We ran PBEsol on BaSrBi$_2$S$_5$ [Cm, #8] (+2.4% shear strain between [100] and [010]) and found that its theoretical direct band gap is 1.362 eV.
When Be2HgZnSe4 [Cm] is calculated with EV93, the theoretical direct band gap is 1.637 eV.